DFT results

compound & space group & system & method & V/N [Å3/atom] \\
\hline
Zr3Co2Cu3 & P-62m & -2.25% uniaxial strain along [0001] & GGA-PBEsol & 15 \\